First-principles data

| compound | theory | remark | result |
|---|---|---|---|
| Os(0001) coating on Ta-terminated Ta$_2$N(10$\bar{1}$1) | r2SCAN+rVV10 | - | work of separation 5.44 J m-2; metal–substrate work of adhesion W$_a$ (not exceeding 2σ_metal) 5.44 J m-2; separation between the metal and substrate slabs 1.88 Å |
| fcc Pt(110)/C-type Pr$_2$O$_3$(110) | r2SCAN+rVV10 | this method failed a lab check: work of separation | work of separation 2.14 J m-2 |